Within vdW-DF-C09, AsP [P3̄m1] (remark: doubtful: it relaxed to a cell whose proportions differ from the given one's by over 8%) is found to have a volume of 21 Å³ per atom.

Hf₄PtCu [P4/mmm] was studied in SevenNet-0 (machine-learned potential), where its lowest optical phonon at the zone centre (negative if imaginary) equals 49.80 cm⁻¹.

Within r2SCAN+D3(BJ), K₄H₂ClBr [P2/m] (at 8 gigapascals) is found to have a static dielectric constant of 4.

Sr₃Ga₂SnPb [Imm2] was studied in GGA-PBEsol, where its bulk modulus equals 38 GPa.

orthorhombic Bi₂SiO₅ [Cmc2₁] (uniaxially strained by -2% along [100]) was studied in GGA-PBEsol, where its lowest optical phonon at the zone centre (negative if imaginary) equals 62.14 cm⁻¹, its mean electronic relative permittivity equals 5.054 and its long-wavelength refractive index (mean over directions) equals 2.248.

Within HSE, Ta₈Si₃C [P422] is found to have a volume of 15 Å³ per atom.

Within vdW-DF3-opt2, Ag₂ZnSnS₄ [I4̄2m] is found to have a volume of 23 Å³ per atom.

CsY₂TlSe₄ [P6̄m2] was studied in MACE-MPA-0 (machine-learned potential) (remark: without LO-TO splitting), where its highest zone-center phonon frequency equals 229 cm⁻¹.

In6WO12 [R-3] (+3% biaxial strain in the (0001) plane, other dimensions held) was studied in r²SCAN, where its energy relative to the unstrained cell equals 24.23 meV/atom and its mean in-plane stress, positive in tension equals 9.712 GPa.

Ba₂ZnCuAl₆ [R3̄m] was studied in HSE, where its density of states within about 0.2 eV of the Fermi level equals 0.439 states/eV per atom.

Within DFT-LDA, ordered Al₂Sn₀.₅Si₀.₅Se [I4̄] is found to have a formation energy of -0.2 eV per atom.

HfAlSe [P4/nmm] was studied in MACE-MPA-0 (machine-learned potential) (remark: without LO-TO splitting), where its highest zone-center phonon frequency equals 313 cm⁻¹.

Within optB88-vdW, Fe₂CoIr₆ [P3̄1m] is found to have a net magnetic moment of 0.8 μB per atom.

Sc4GaN5 [Immm] was studied in GGA-PBEsol (remark: doubtful), where its mean electronic relative permittivity equals 10.97 and its long-wavelength refractive index (mean over directions) equals 3.313.

Y2Sc6N [Fm-3m] was studied in SevenNet-0 (machine-learned potential), where its volume equals 24 Å³ per atom.

Ga3Al3P2Sb4 [P3m1] (on the lattice of Ga3Al3As2Sb4) was studied in HSE, where its calculated band gap equals 0.0 eV.

AlGa3P3As [Pm] was studied in DFT-LDA, where its volume equals 20 Å³ per atom.

Within HSE, CdZn₂Se₂Te [P3m1] is found to have a calculated smallest direct gap of 0.739 eV and a hole mass (harmonic mean over directions) of 0.288 m_e.

SrZnSn [P6₃/mmc] was studied in HSE, where its elastic Debye temperature equals 267.8 K.

Within r²SCAN, BaSnF₆ [R3̄m] (+2% strain along the [112̄0] axis, no transverse cell relaxation) is found to have a lowest optical phonon at the zone centre (negative if imaginary) of -41.30 cm⁻¹, a mean electronic relative permittivity of 2.259 and a long-wavelength refractive index (mean over directions) of 1.503.

Be2Cd2Se3Te [Pm] was studied in GGA-PBEsol, where its mean electron effective mass equals 0.12 electron masses.

YAlF₆ [Fm3̄m] was studied in HSE06+BSE, where its binding energy of the lowest direct exciton equals 2.309 eV, its energy of the lowest bright exciton equals 8.074 eV and its refractive index at 589 nm with excitons equals 1.451.

Within MACE-MPA-0 (machine-learned potential), LaY₂LuO₆ [P3m1] (under biaxial strain of -1.5% in the (0001) plane) is found to have an energy relative to the unstrained cell of 5.078 meV/atom and a mean in-plane stress, positive in tension of -3.921 GPa.

Within PET-OMat-S (machine-learned potential), HfAuCu₄ [F4̄3m] (at 4 gigapascals) (remark: without LO-TO splitting) is found to have a highest zone-center phonon frequency of 352 cm⁻¹.